Simulation summary

crystal	space group	method	result
Ca3Ni3Si2 (calcium nickel silicide)	Pnma, No. 62	DFT-r2SCAN	second-order elastic constant C11 74.1 GPa; second-order elastic constant C12 34.5 GPa; second-order elastic constant C13 41.2 GPa; second-order elastic constant C22 143 GPa; second-order elastic constant C23 26.8 GPa; second-order elastic constant C33 83.5 GPa
monoclinic CoGe	C2/m	DFT-r2SCAN	second-order elastic constant C44 110 GPa; second-order elastic constant C55 79.1 GPa; second-order elastic constant C66 113 GPa; second-order elastic constant C15 -25.4 GPa; second-order elastic constant C25 0.4 GPa; second-order elastic constant C35 -30.8 GPa
Y3Pd2Ga4	C2/m	DFT-r2SCAN	second-order elastic constant C46 -3.9 GPa
K5Pb24	I-43m	DFT-r2SCAN	second-order elastic constant C11 51.1 GPa; second-order elastic constant C12 22.2 GPa; second-order elastic constant C44 5.8 GPa
Ca3Mg5Si8O24	P1, No. 1	DFT-r2SCAN	second-order elastic constant C44 60.0 GPa; second-order elastic constant C55 71.0 GPa; second-order elastic constant C66 70.9 GPa; second-order elastic constant C14 -8.0 GPa; second-order elastic constant C15 -37.2 GPa; second-order elastic constant C16 39.3 GPa
LaAsO	P21/m, No. 11	DFT-r2SCAN	second-order elastic constant C11 127 GPa; second-order elastic constant C12 51.7 GPa; second-order elastic constant C13 59.6 GPa; second-order elastic constant C22 116 GPa; second-order elastic constant C23 33.5 GPa; second-order elastic constant C33 68.4 GPa
Co(C2H8N2)(C2O4)	P-1, No. 2	r2SCAN+rVV10	second-order elastic constant C11 43.4 GPa; second-order elastic constant C12 30.6 GPa; second-order elastic constant C13 37.0 GPa; second-order elastic constant C22 128 GPa; second-order elastic constant C23 26.3 GPa; second-order elastic constant C33 49.2 GPa
Ba3Ge4Si2	C2/m	DFT-r2SCAN	second-order elastic constant C11 66.0 GPa; second-order elastic constant C12 32.3 GPa; second-order elastic constant C13 23.5 GPa; second-order elastic constant C22 107 GPa; second-order elastic constant C23 22.4 GPa; second-order elastic constant C33 73.5 GPa
TiP2Se6	R3	r2SCAN+rVV10	second-order elastic constant C11 62.8 GPa; second-order elastic constant C12 19.5 GPa; second-order elastic constant C13 2.2 GPa; second-order elastic constant C33 26.8 GPa; second-order elastic constant C44 7.5 GPa; second-order elastic constant C14 -0.4 GPa
BaCaFeF7 (barium calcium iron fluoride)	P2/c, No. 13	r2SCAN+U	second-order elastic constant C46 1.2 GPa
CuV3O8	P-1	DFT-r2SCAN	second-order elastic constant C24 -31.7 GPa; second-order elastic constant C25 -13.7 GPa; second-order elastic constant C26 -20.8 GPa; second-order elastic constant C34 -39.5 GPa; second-order elastic constant C35 -10.6 GPa; second-order elastic constant C36 -16.8 GPa
C22H32Na2O16	P-1, No. 2	r2SCAN+rVV10	second-order elastic constant C24 5.1 GPa; second-order elastic constant C25 1.8 GPa; second-order elastic constant C26 9.6 GPa; second-order elastic constant C34 0.3 GPa; second-order elastic constant C35 1.5 GPa; second-order elastic constant C36 2.4 GPa
nickel digermanide	Fm-3m, No. 225	DFT-r2SCAN	second-order elastic constant C11 166 GPa; second-order elastic constant C12 100 GPa; second-order elastic constant C44 41.6 GPa
CaSnS3 (calcium tin sulfide)	Pnma, No. 62	DFT-r2SCAN	second-order elastic constant C11 59.1 GPa; second-order elastic constant C12 33.5 GPa; second-order elastic constant C13 50.1 GPa; second-order elastic constant C22 123 GPa; second-order elastic constant C23 34.6 GPa; second-order elastic constant C33 98.6 GPa
W4PCl11	P1, No. 1	r2SCAN+U+rVV10	second-order elastic constant C44 15.6 GPa; second-order elastic constant C55 11.4 GPa; second-order elastic constant C66 12.5 GPa; second-order elastic constant C14 -1.6 GPa; second-order elastic constant C15 0.4 GPa; second-order elastic constant C16 -1.4 GPa
CaAgP3O9	P-1, No. 2	DFT-r2SCAN	second-order elastic constant C45 4.3 GPa; second-order elastic constant C46 2.8 GPa; second-order elastic constant C56 2.1 GPa
Ca2CuPdN2 (calcium copper palladium nitride)	Pmmm, No. 47	DFT-r2SCAN	second-order elastic constant C11 236 GPa; second-order elastic constant C12 67.1 GPa; second-order elastic constant C13 44.3 GPa; second-order elastic constant C22 319 GPa; second-order elastic constant C23 50.4 GPa; second-order elastic constant C33 128 GPa
Ti2TaTe6 (titanium tantalum telluride)	C2/m, No. 12	r2SCAN+rVV10	second-order elastic constant C44 26.9 GPa; second-order elastic constant C55 18.6 GPa; second-order elastic constant C66 23.6 GPa; second-order elastic constant C15 3.9 GPa; second-order elastic constant C25 6.8 GPa; second-order elastic constant C35 14.6 GPa
PdC10N2H10Cl6	P-1, No. 2	r2SCAN+rVV10	second-order elastic constant C11 16.9 GPa; second-order elastic constant C12 6.0 GPa; second-order elastic constant C13 11.3 GPa; second-order elastic constant C22 32.8 GPa; second-order elastic constant C23 13.7 GPa; second-order elastic constant C33 26.0 GPa
B13C2	R-3m	DFT-r2SCAN	second-order elastic constant C11 541 GPa; second-order elastic constant C12 116 GPa; second-order elastic constant C13 73.6 GPa; second-order elastic constant C33 470 GPa; second-order elastic constant C44 112 GPa; second-order elastic constant C14 8.3 GPa
Nb3WMo	C2/m	DFT-r2SCAN	second-order elastic constant C11 310 GPa; second-order elastic constant C12 162 GPa; second-order elastic constant C13 187 GPa; second-order elastic constant C22 304 GPa; second-order elastic constant C23 197 GPa; second-order elastic constant C33 263 GPa
intermetallic YIr2Al9	I41/amd, No. 141	DFT-r2SCAN	second-order elastic constant C11 208 GPa; second-order elastic constant C12 79.4 GPa; second-order elastic constant C13 89.8 GPa; second-order elastic constant C33 209 GPa; second-order elastic constant C44 45.2 GPa; second-order elastic constant C66 56.2 GPa
HfSnS2 (hafnium tin sulfide)	R-3m, No. 166	DFT-r2SCAN	second-order elastic constant C11 111 GPa; second-order elastic constant C12 33.8 GPa; second-order elastic constant C13 17.6 GPa; second-order elastic constant C33 133 GPa; second-order elastic constant C44 6.2 GPa; second-order elastic constant C14 -1.7 GPa
CsGdS2 (cesium gadolinium sulfide)	R-3m, No. 166	r2SCAN+rVV10	second-order elastic constant C11 84.9 GPa; second-order elastic constant C12 23.9 GPa; second-order elastic constant C13 26.7 GPa; second-order elastic constant C33 90.3 GPa; second-order elastic constant C44 27.0 GPa; second-order elastic constant C14 10.4 GPa